DFT (r2SCAN) predicts that the (131) surface of ScAgAl3 (Cmmm) has a surface energy σ of 1.08 J m-2. DFT (r2SCAN) gives a Cu24Al7Sn(111) slab (Fm-3m, #225) a surface energy σ of 1.64 J m-2. DFT (r2SCAN) gives a Co3RhSn4(20-21) slab (P-62m, #189) a surface energy σ of 1.29 J m-2. DFT (r2SCAN) gives an aluminum antimonide(10-10) slab (P63mc, #186) a surface energy σ of 0.73 J m-2.